[r2SCAN] Co6TaTi5 (#65), (010) face, 18.8 Å thick film (remark: doubtful): avg. NN distance rNN = 2.551 Å, slab thickness between the outermost nuclei = 17.13 Å, smallest interatomic separation = 2.403 Å
[r2SCAN] ZnRu2Y3 (#123), (110) face, 4.8 Å thick film: avg. NN distance rNN = 2.677 Å, slab thickness between the outermost nuclei = 2.755 Å, smallest interatomic separation = 2.596 Å
[r2SCAN] PdNiZnIn (F-43m), (110) surface, 6.5 Å film: avg. NN distance rNN = 2.584 Å, slab thickness between the outermost nuclei = 4.916 Å, smallest interatomic separation = 2.487 Å
[PBEsol] Au2U (#191), (10-10) face, 4.1 Å thick film (remark: not the ground state): avg. NN distance rNN = 2.913 Å, slab thickness between the outermost nuclei = 2.903 Å, smallest interatomic separation = 2.903 Å
[r2SCAN] Mo3Ti4 (#8), (010) face, 7.9 Å thick film: avg. NN distance rNN = 2.580 Å, slab thickness between the outermost nuclei = 6.266 Å, smallest interatomic separation = 2.452 Å
[PBEsol] Ta4Mo, (100) film, about 11 Å thick ({210} on the underlying cubic axes), with Zr for the outermost Ta: avg. NN distance rNN = 2.737 Å, geometric thickness (center to center of the outermost atoms) = 10.20 Å, substituent–host nearest-neighbor distance in the film = 2.817 Å
[r2SCAN] OsKF6 (#148), (11-20) face, 11.3 Å thick film: avg. NN distance rNN = 2.009 Å, slab thickness between the outermost nuclei = 10.42 Å, smallest interatomic separation = 1.888 Å
[r2SCAN] MnCo5Ga4 (P4/mmm), (110) surface, 8.0 Å film (remark: doubtful): avg. NN distance rNN = 2.439 Å, slab thickness between the outermost nuclei = 6.465 Å, smallest interatomic separation = 2.409 Å
[HSE06] LaCaAsSe (#160), (11-20) face, 12.8 Å thick film: avg. NN distance rNN = 2.919 Å, slab thickness between the outermost nuclei = 10.93 Å, smallest interatomic separation = 2.864 Å
[r2SCAN] ordered GeSe0.25Te0.75 (#13), (110) face, 10.4 Å thick film (remark: doubtful: the cells may differ in a second way, such as a distortion that only some of them made, so their differences needn't come from the stated change): avg. NN distance rNN = 2.669 Å
[HSE06] GaSn2CuO4 (#12), (100) face, 16.9 Å thick film: avg. NN distance rNN = 1.950 Å, slab thickness between the outermost nuclei = 16.49 Å, smallest interatomic separation = 1.860 Å
[PBEsol] AlFe5Mn2 (#139), (100) face, 3.9 Å thick film (remark: doubtful): avg. NN distance rNN = 2.345 Å, slab thickness between the outermost nuclei = 2.523 Å, smallest interatomic separation = 2.298 Å
[PBEsol] TaPd2, (001) film, about 12 Å thick, with Ni for the outermost Pd: avg. NN distance rNN = 2.620 Å, geometric thickness (center to center of the outermost atoms) = 10.68 Å, substituent–host nearest-neighbor distance in the film = 2.541 Å
[r2SCAN] Ta2InSe2S2 (Imm2), (100) surface, 8.5 Å film: avg. NN distance rNN = 2.518 Å, slab thickness between the outermost nuclei = 7.325 Å, smallest interatomic separation = 2.316 Å
[r2SCAN] TiTcCoSn (F-43m), (110) surface, 8.7 Å film: avg. NN distance rNN = 2.535 Å, slab thickness between the outermost nuclei = 7.076 Å, smallest interatomic separation = 2.466 Å
[r2SCAN] Li4IrO5 (I4/m), (110) surface, 9.4 Å film: avg. NN distance rNN = 1.933 Å, slab thickness between the outermost nuclei = 8.181 Å, smallest interatomic separation = 1.894 Å
[HSE06] HgBeS2 (#33), (100) face, 6.4 Å thick film: avg. NN distance rNN = 2.138 Å, slab thickness between the outermost nuclei = 4.855 Å, smallest interatomic separation = 1.995 Å
[r2SCAN] RuTaZr (#107), (110) face, 11.3 Å thick film: avg. NN distance rNN = 2.659 Å, slab thickness between the outermost nuclei = 9.357 Å, smallest interatomic separation = 2.534 Å
[r2SCAN] Ni2MoSi3 (#160), (11-20) face, 7.5 Å thick film: avg. NN distance rNN = 2.298 Å, slab thickness between the outermost nuclei = 5.782 Å, smallest interatomic separation = 2.235 Å
[PBEsol] Cu5Ni4Co (#12), (100) face, 12.4 Å thick film: avg. NN distance rNN = 2.414 Å, slab thickness between the outermost nuclei = 11.11 Å, smallest interatomic separation = 2.320 Å
[r2SCAN] AuCoHf2 (#11), (010) face, 4.2 Å thick film: avg. NN distance rNN = 2.471 Å, slab thickness between the outermost nuclei = 2.483 Å, smallest interatomic separation = 2.377 Å
[r2SCAN] Zn5Cu4 (#139), (100) face, 7.9 Å thick film: avg. NN distance rNN = 2.496 Å, slab thickness between the outermost nuclei = 6.843 Å, smallest interatomic separation = 2.464 Å
[r2SCAN] VTa3N4 (#187), (11-20) face, 7.2 Å thick film (remark: doubtful): avg. NN distance rNN = 2.089 Å, slab thickness between the outermost nuclei = 5.730 Å, smallest interatomic separation = 1.954 Å
[r2SCAN] Y3PTe2 (P-3m1), (10-10) surface, 10.7 Å film: avg. NN distance rNN = 2.873 Å, slab thickness between the outermost nuclei = 9.989 Å, smallest interatomic separation = 2.710 Å